Computed values

Crystal; Space group; Case; Method; Remark; Result
MoF6 adsorbed on Si-terminated Mo3Si(110) precovered with 14.8 F per nm²; -; 1.35 nm² cell; rev-vdW-DF2; "the surface itself rearranges; the layer has a lower arrangement that the search missed; may include a further rebuilding of the surface"; "shortest F–Mo bond length between adsorbate and surface 2.18 Å; d_max(Mo-F) within the adsorbate 2.08 Å"
hydroxylated (-111) surface of monoclinic HfO2 with 2.3 terminal OH/nm² and 2.3 bridging OH/nm²; -; "band of the Hf-O stretch of O bonded to Hf and Si (mixed with the bend of SiH bonded to Hf and two O; the lower in wavenumber of 2 such; one mode per cell) at the reacting site after the step O-H* + SiH3(NSi2H6) → O-SiH3* + disilazane, slab model with a cell area of 1.3 nm²"; rev-vdW-DF2; "such values missed their lab check in r2SCAN+rVV10; the product may have lower forms; less sure, as it couples to atoms that were held"; wave number (harmonic) 426 1/cm
inward diffusion of N at the Al-terminated RuAl(100) surface; -; the most weakly bound atom of an adsorbed layer of 5.6 N atoms/nm² (4 per cell), with the others left on the surface, from its most stable site on the surface to that up to 2.15 Å deep; BEEF-vdW + harmonic transition-state theory on rescaled rev-vdW-DF2 geometries and vibrations; "not checked against measurements; the saddle leads to a state with another adatom moved"; "lg(k/s⁻¹) at 200 °C -4.2; lg(k/s⁻¹) at 300 °C -1.2; lg(k/s⁻¹) at 400 °C 0.9"
4H-SiC(0001), with one OH on each top Si atom; -; ordered monolayer of the silanetriol C11H27NO3Si (O-H* + R-Si(OH)3 → O-Si(OH)2R* + H2O, R = 11-aminoundecyl), 3.49 molecules per nm², 2 per cell; rev-vdW-DF2; "this kind of calculation missed its lab check; on the hexagonally stacked one of this polytype's two terraces; such changes were mostly too negative; the silanes aren't cross-linked; the uncoated slab has two close forms, which differ in work function"; work function change upon coating (vacuum level shift, no band bending) 0.30 eV
cubic ScN (scandium nitride); Fm-3m; shear plane (110), shear direction [1-10], remaining stresses zero; DFT-PBEsol; "the same calculation in r2SCAN missed its lab check; in r2SCAN an instability sets in before the peak"; ideal shear strength (first maximum of the true stress) 23.8 GPa
bilayer of GaSe-type GaInS2 (S-Ga-In-S from the bottom) on ZrS2 in AbC AbbA stacking; -; stacking listed bottom to top, anions in uppercase, layers strained to a common in-plane lattice constant; optB86b-vdW; not checked against measurements; "E_VBM − E_vac (top side) -6.661 eV; CBM energy referenced to the top-surface vacuum level -5.792 eV"
CH3CH2CH2CH3(ads) → CH3CH2CH2CH2(ads) + H(ads) on TiSi(210) (Si termination, b < c < a setting); -; -; harmonic transition-state theory on optB88-vdW//rev-vdW-DF2; the same calculation in rev-vdW-DF2 missed its lab check on barriers; "log10(k_1/s⁻¹), forward step, T = 200 °C 1.5; log10(k_1/s⁻¹), forward step, T = 300 °C 3.3; log10(k_1/s⁻¹), forward step, T = 400 °C 4.7; log10 of the site-normalized backward rate constant in s⁻¹ at unit coverages, 300 °C 7.5; log10 of the reaction probability per gas-surface collision at 300 °C -7.9"
amorphous phase of In-Ga-Zn-O with 10:1:1 cation stoichiometry; -; "Ga atom (bonded to 4 O; 1.50 Å from the defect) at an O vacancy (charge 0; the missing O was bonded to 2 Ga and 1 Zn; nearest metals Ga at 1.5 Å, Ga at 1.7 Å, Zn at 2.1 Å, Ga at 3.2 Å and In at 3.5 Å)"; LAK on r2SCAN geometries; "such values missed their lab check; a learned potential made the glass; it may ionize in a larger cell"; nuclear quadrupole coupling constant C_Q of ⁷¹Ga -16.6 MHz
low-density a-InGaZnO4 (ρ = 5.24 g/cm³); -; "O vacancy holding one H (charge 0; as H on metal; the missing O was bonded to 2 Ga and 1 Zn; nearest metals Ga at 1.7 Å, Zn at 2.0 Å, Ga at 2.3 Å, Zn at 3.0 Å and Zn at 3.4 Å)"; DFT-r2SCAN; "not checked against measurements; a learned potential made the glass; it may ionize in a larger cell; this form is never the stable one in HSE06"; "rms width of the whole ESR spectrum from In, Ga and H hyperfine coupling 159.1 mT; standard deviation of the full EPR spectrum due to In, Ga and H hyperfine splittings excluding the largest-contributing nucleus 41.3 mT; spin participation number divided by the number of atoms in the cell (N ≈ 170) 0.052"
ZrSSe over SnS2 (Se, Zr and S planes from the bottom up) under AbC AcB-to-AbC BaC sliding; -; stacking listed bottom to top, anions in uppercase, layers strained to a common in-plane lattice constant; HSE06-D3(BJ) on r2SCAN+rVV10 geometries; not checked against measurements; "change in the electrostatic potential offset (upper vacuum plateau minus lower) -93.3 mV; switchable 2D polarisation (half the magnitude of the change in vertical dipole per unit area) 0.413 pC/m"
cubic CaO (calcium oxide); Fm-3m; cleavage along the (110) plane; DFT-r2SCAN; "this method missed its lab check; leaves out plastic flow and lattice trapping"; "Griffith fracture toughness K_Ic (min. over crack front orientations) 0.72 MPa m^0.5; maximum Griffith mode-I fracture toughness over crack-front directions 0.73 MPa m^0.5"
amorphous phase of In-Ga-Zn-O with 5:1:3 cation stoichiometry; -; O atom (bonded to 1 Ga and 2 Zn at 1.89 to 1.95 Å), melt-quench model no. 6, without defects; HSE06 on r2SCAN geometries; "such values missed their lab check; a learned potential made the glass"; ¹⁷O NMR quadrupolar coupling parameter C_Q 4.22 MHz
amorphous InZnO_x (In/Zn = 1/2); -; "In atom (bonded to 3 O and 2 H; to 5 O without the defect; 1.86 Å from the defect) at an O vacancy with two H 4.1 and 4.2 Å away (charge 0; as two H on metals; the missing O was bonded to 4 In; the metals nearest to the vacant site are In at 2.3 Å, In at 2.6 Å, In at 2.6 Å, In at 2.8 Å and Zn at 3.0 Å)"; HSE06 on r2SCAN geometries; "such values missed their lab check, which had only other elements; a learned potential made the glass"; indium-115 quadrupolar coupling C_Q -199 MHz
hexagonal Re (rhenium); P6_3/mmc; suspended 1.25 nm diameter [2-1-10]-oriented nanowire, 23 atoms/cell, 300 K, I ∥ wire axis; PBEsol + non-self-consistent spin-orbit coupling on rescaled r2SCAN geometries; not checked against measurements; "ballistic conductance G with a rigid -0.2 eV shift of the Fermi level 15.8 G₀; ballistic conductance G with a rigid -0.1 eV shift of the Fermi level 15.5 G₀; ballistic conductance G with a rigid +0.1 eV shift of the Fermi level 16.9 G₀; ballistic conductance G with a rigid +0.2 eV shift of the Fermi level 16.6 G₀"
one silicon atom on free-standing monolayer hexagonal BN with a four-atom pore made by removing one N and its three neighbours; -; at its landing site; r2SCAN+rVV10; bonds of the sheet break open; "size of the largest atomic magnetic moment antiparallel to the main moment, integrated over its PAW sphere 0.60 Bohr magnetons; magnitude of the largest atomic moment in its PAW sphere 0.60 Bohr magnetons"
glassy GeSe2; -; reaction Se-Se + CH3OH → Se-OCH3 + H-Se of one molecule with one Se-Se bond, typical single bond, r = 2.34 Å, attacked Se (1 Se, 1 Ge), leaving Se (1 Se, 1 Ge, 98° to the bond); transition-state theory on r2SCAN+rVV10; "not checked against measurements; a learned potential made the glass; other bonds change too; no tunnelling or back reaction"; "pre-exponential factor including the ZPE term at 25 °C (log10 of the value in s⁻¹) 14.2; lg k at 400 °C (rate constant k in s⁻¹, reactant molecule already beside the bond) -4.6; pre-exponential factor including the ZPE term at 400 °C (log10 of the value in s⁻¹) 12.7; lg k at 900 °C (rate constant k in s⁻¹, reactant molecule already beside the bond) 2.3; pre-exponential factor including the ZPE term at 900 °C (log10 of the value in s⁻¹) 12.2"
Si3Ge (space group P-4m2) in which Te replaces 3.12% of the Ge atoms (3.8×10²⁰ cm⁻³); -; neutral dopants arranged periodically in an ordered alloy, cell fixed to the undoped r2SCAN cell; DFT-r2SCAN; "not checked against measurements; rough, as the carriers share unlike valleys"; "average linear lattice strain if the cell were allowed to relax 0.104 %; stress-free strain along c 0.235 %; lattice strain perpendicular to the c axis upon cell relaxation 0.039 %; fractional lattice constant change divided by dopant number density 2.77 Å^3; calculated lattice-strain contribution to the doping-induced band gap change -0.003 eV"
amorphous phase of In-Ga-Zn-O with 2:3:1 cation stoichiometry; -; "In atom (neighbours O at 2.05, 2.07, 2.09 and 2.11 Å; nearest metal Zn at 2.83 Å; 2.69 Å from the defect) at interstitial H (charge +1; as a hydroxyl; nearest metals Ga at 2.3 Å, In at 2.6 Å, In at 2.7 Å, In at 2.9 Å and In at 2.9 Å)"; HSE06 on r2SCAN geometries; "such values missed their lab check, which had only other elements; a learned potential made the glass"; "indium-115 quadrupolar coupling C_Q -234 MHz; asymmetry parameter η of the electric field gradient tensor 0.56"
Co(CO)3(NO) on Si-terminated CoSi2(111) with 5.4 Co atoms per nm² preadsorbed; -; periodic surface cell of 1.12 square nanometres; rev-vdW-DF2; "this method missed its lab check on clean surfaces; an adsorbed state may be short-lived; it may split as it lands; it binds differently on the clean surface"; adsorption energy difference from the bare surface (positive if weaker) -2.39 eV
La-doped tetragonal (P42/nmc) HfO2 with La on 6.25% of cation sites and compensating vacancies on 1.56% of O sites; -; in-plane cell vectors of the polar phase's (111) plane scaled by -2% biaxial strain, own orientation of lowest energy, one special quasi-random Hf30La2O63 cell; r2SCAN+rVV10; "this method missed its lab check; the tetragonal cell is distorted, and is tetragonal only on average"; ΔE relative to the polar Pca2_1 film 11.8 meV per formula unit
entrance-channel complex of the gas-phase SiF(CH3)3 + Al(CH3)3 → Si(CH3)4 + Al(CH3)2F exchange reaction; -; spin multiplicity 1; PBE0-D3(BJ)//ωB97X-D3(BJ); not checked against measurements; ΔH_298 with respect to the isolated reactants -48.7 kJ/mol
Ru(0001), with a quarter layer of O in hcp hollows (2×2); -; "band of the C-C stretch of CH bonded to two C and Pt (mixed with the bend of CH bonded to two C and Pt; C-C stretch of CH3 bonded to C; the highest in wavenumber of 3 such; one mode per cell) at the reacting site after the step Pt(MeCp)Me3 → Pt(MeCp)Me2* + Me*, 1.0 nm² cell"; rev-vdW-DF2; the product may have lower forms; mean length of the bonds involved in the stretch 1.428 Å
zinc-blende InP; F-43m; Mg on In's site next to N on P's site, charge -1; DFT-r2SCAN; -; "average Bader charge of 3 In atoms 2.8 Å from the defect center 0.96 e; average Bader charge of 3 P atoms 3.2 Å from the defect center -1.02 e; average Bader charge of 6 P atoms 4.2 Å from the defect center -0.84 e; average Bader charge of 5 In atoms 4.4 Å from the defect center 0.81 e; average Bader charge of 2 P atoms 5.0 Å from the defect center -0.83 e"
hexagonal TaN (tantalum nitride); P-6m2; Ge impurity, Δμ_i ≤ 0 and vacancy E_f ≥ 0 as the only bounds on the rich limits, no limits from other compounds; DFT-r2SCAN; "this method missed its lab check; may not be converged with the cell's size; this route is in doubt"; "Ta-rich equilibrium activation enthalpy of diffusion via V_N, with its most stable site as the zero of energy 6.71 eV; equilibrium activation energy for diffusion by the N vacancy mechanism, relative to its most stable site (N-rich limit) 14.19 eV"